Formula, System, Theory, Remark, Result
a-InZnO (In:Zn = 2:1), "O atom (bonded to 4 In; 3.49 Å from the defect) at interstitial H (charge -1; as a hydroxyl; nearest metals Zn at 2.4 Å, Zn at 2.6 Å, In at 2.7 Å, In at 2.8 Å and In at 2.8 Å)", DFT-r2SCAN, "not checked against measurements; a learned potential made the glass; it may ionize in a larger cell; metals trap two of the electrons, and in HSE06 such forms are almost never as stable as charge +1; without the cell's charged background, about 0.2 eV higher per unit of positive charge; with the core hole its sign may differ", initial-state O 1s binding energy relative to the average for oxygen in the defect-free film 0.17 eV; defect-induced initial-state shift in the O 1s binding energy of the same atom -0.06 eV
pre-reaction complex of the gas-phase protolysis Zn(C2H5)2 + (CH3)3CNH2 → Zn((CH3)3CNH)(C2H5) + C2H6, spin-zero state, PBE0-D3(BJ)//ωB97X-D3(BJ), not checked against measurements, "H(298 K) − ΣH(free reactants, 298 K) -45.9 kJ mol⁻¹"
surface reaction Al(CH3CH(CH2)CH3)Cl(ads) → AlCl(ads) + CH3CH(CH2)CH3(ads) on aluminum-terminated NiAl(100), -, r2SCAN+rVV10//rev-vdW-DF2, this method puts whole depositions too far uphill, reaction energy for separately adsorbed reactants and products -0.57 eV
"2-electron reduction of aqueous [SbOF4(OH)]²⁻, with uptake of 2 H⁺, to [SbF4(OH)]²⁻ and H2O", -, PBE0-D3(BJ)/SMD//B3LYP-D4 with no outer waters, the same calculation in ωB97M-V/SMD missed its lab check; the method's mean absolute error on like measurements is 0.38 V, standard-state reduction potential referenced to SHE 0.62 V
hydroxylated (101) face of α-cristobalite SiO2 with 4.9 OH nm⁻² present as single silanols, "band of the bend of OH bonded to Hf (mixed with the torsion of OH bonded to Si; one mode per cell) at the reacting site after the step Hf-O-H* + TiCl4 → Hf-O-TiCl3* + HCl (earlier: HfCl4 binds at O-H and loses Cl as HCl, then H2O replaces the grafted group's Cl with OH, releasing HCl (three times)), in-plane cell area of 1.6 nm²", r2SCAN+rVV10, the product may have lower forms, participation of the named motion in the band 65 %
second intermediate species formed when an aqueous HF2⁻ ion breaks the silicon–oxygen bond of the SiO2 model compound Si(OSiH3)F2-OSiH3, "2 further explicit waters, etchant at 1 mol/L, associative path; at this point: adduct", B3LYP-D4/C-PCM, -, Si–O distance to the leaving group 1.789 Å
cyclo[CH(CH2CH3)CH2CH2CH2CH2] adsorbed on Rh(100), -, rev-vdW-DF2, this method missed its lab check, "surface binding energy of the adsorbate, Eb (negative if bound) -0.89 eV; ΔE_form (ref. CH4(g) and H2(g)) 3.75 eV"
transition state in the aqueous oxidation of the Ge-H bond of Ge(SiH3)2(OH)-H (a cluster model of SiGe) by HO2⁻, "3 further explicit waters, etchant at 1 mol/L, one-step oxidation; at this point: Ge-O forms, H-O forms, Ge-H breaks, O-O breaks and H transfer", B3LYP-D4/C-PCM, -, Ge–H distance to the leaving group 1.731 Å; imag. freq. (abs. value) 815 1/cm; d(Ge–O) of the forming bond 1.909 Å; bond angle between the attacking and departing groups 55 deg
β-gallium(III) oxide, "Ca-C pair (CaGa–CO), charge 0, spin 1/2, on the O site with 3 Ga at a mean 1.91 Å and the Ga site with 6 O at a mean 2.00 Å, about C1 symmetry, nucleus: Ga with 3 O at 1.84 to 1.87 Å and 1 C at 1.95 Å, 1.95 Å from the atom with the most spin", DD-PBE0 on HSE06 geometries, the isotropic part lacks core polarization, gallium-69 contact hyperfine constant -108 MHz; dipolar hyperfine coupling T(⁶⁹Ga) (A∥ = A_iso + 2T) 8.98 MHz
La at the Σ9 (114)[1-10] symmetric tilt grain boundary in bcc Mo, one solute atom per 0.84 nm², RPBE, the same calculation in r2SCAN missed its lab check, "segregation energy at the most stable site, relative to a substitutional site in bulk Mo (negative = favorable segregation) -2.97 eV"
reaction HCHO* → HCO* + H* on Ru(0001) precovered with 1.3 COD per nm², "1.59 nm² cell, cod: 1,5-cyclooctadiene", harmonic transition-state theory on RPBE//rev-vdW-DF2, any barrier to entering the layer is left out, "log10(sr) at 300 °C, with sr the reactive sticking coefficient without blocking by the layer -0.4"
adsorbed nickel atom on freestanding single-layer arsenene (β phase), -, r2SCAN+rVV10, depends on the cell's size; such values missed their lab check, transition level ε(1+/0) measured from the VBM -0.09 eV; transition level ε(1+/0) measured down from the CBM 2.01 eV; defect level ε(+1/0) with respect to the vacuum level -5.76 eV
N–O bond scission of NO* to N* + O* over Pt(111), -, harmonic transition-state theory on RPBE//rev-vdW-DF2, -, "log10 of the forward rate constant in s⁻¹ at 200 °C -11.5; log10 of the forward rate constant in s⁻¹ at 300 °C -7.3; log10 of the forward rate constant in s⁻¹ at 400 °C -4.3; log10 of the reverse rate constant in s⁻¹ at 300 °C, per site at unit coverages -4.7"
a Si vacancy near the interface of Al2O3 on 4H-SiC(0001), "5.9 Å into the 4H-SiC from interface 1, the Si face, (0001), of 4H-SiC against Al2O3, at a site bonded to 4 C", TASK, one site in one model; the defect moves or rebonds away from this site; the same calculation in HSE06 missed its lab check, effective Hubbard correlation energy U of the defect at charge +1 0.74 eV; effective Hubbard correlation energy U of the defect at charge 0 -0.80 eV; effective Hubbard correlation energy U of the defect at charge -1 0.98 eV
a-InZnO (In:Zn = 1:5), "Zn atom (bonded to 5 O at 1.97 to 2.33 Å), defect-free quenched configuration #3", HSE06 on r2SCAN geometries, such values missed their lab check; a learned potential made the glass, C_Q (e²qQ/h) of ⁶⁷Zn 32.6 MHz
a shorted capacitor of wurtzite AlN (0001) between RhAl(110) electrodes, "8 cation planes thick, CsCl-type RhAl strained to fit the film, abrupt single-domain model, polarized from bottom to top, with one N vacancy in the outermost layer at the top interface, one per 83 Å², neutral cell, planes counted from the interface that the polarization points away from", r2SCAN+rVV10, not checked against measurements; the electrode is strained by up to 6.4%, "polar cation–anion offset (out of plane, cation plane no. 1) 0.57 Å; polar cation–anion offset (out of plane, cation plane no. 2) 0.58 Å; polar cation–anion offset (out of plane, cation plane no. 3) 0.58 Å; polar cation–anion offset (out of plane, cation plane no. 4) 0.58 Å; polar cation–anion offset (out of plane, cation plane no. 5) 0.58 Å; polar cation–anion offset (out of plane, cation plane no. 6) 0.58 Å"